| compound | space group | system | method | remark | result |
|---|---|---|---|---|---|
| amorphous SiO2 with 4.1 OH/nm² | - | tricarbonyl(cycloheptatriene)molybdenum adsorbed on a full inhibitor layer of bis(dimethylamino)dimethylsilane (bound by SiMe2(NMe2)2 + H* → SiC4H12N* + C2H7N; 2.1 per nm²), 1.45 nm² of surface per supercell | optB88-vdW//r2SCAN+rVV10 | not checked against measurements; one patch of a glass that a learned potential made; the slab has a lower form | molecular adsorption energy (negative if bound) -1.09 eV |
| low-density a-InGaZnO4 (ρ = 5.24 g/cm³) | - | In atom (with a share of the trapped electrons; neighbours O at 2.15, 2.16, 2.21, 2.34 and 2.50 Å; nearest metal In at 3.04 Å; 3.4 Å from the defect) at an O vacancy holding one H (charge -1; as H on metal; the missing O was bonded to 1 In, 1 Ga and 1 Zn; nearest metals Ga at 1.8 Å, Zn at 2.1 Å, In at 2.3 Å, Zn at 2.9 Å and Zn at 3.2 Å) | DFT-r2SCAN | such values missed their lab check, which had only other elements; a learned potential made the glass; it may ionize in a larger cell; metals trap two of the electrons, and in HSE06 such forms are almost never as stable as charge +1; the sign means little, as η is near 1 | quadrupole coupling C_Q of ¹¹⁵In 162 MHz; field-gradient asymmetry η 0.91 |
| reaction Ru(C6H6)(chd)* + O* → Ru(cyclo[CH2CHCHCHCHCH])(C6H6)* + OH* on Ru(0001) precovered with 5.0 O per nm² | - | 1.59 nm² cell, chd: 1,3-cyclohexadiene | harmonic transition-state theory on rev-vdW-DF2 | this method missed its lab check on clean surfaces' barriers; may be too fast, as any rise to the separated fragments isn't counted | log10 of the forward rate constant in s⁻¹ (200 °C, per site at unit coverages) -4.1; log10 of the forward rate constant in s⁻¹ (300 °C, per site at unit coverages) -1.0; log10 of the forward rate constant in s⁻¹ (400 °C, per site at unit coverages) 1.1 |
| monoclinic HfO2 | P21/c | interstitial B, net spin 0 μB at charge +3 and 1 μB at charge +2, in a metastable form at charge +3 | DFT-r2SCAN | one charge is never the lowest (negative U); this method missed its lab check | transition level above valence band (+3/+2) 3.32 eV; transition level below conduction band (+3/+2) 1.27 eV |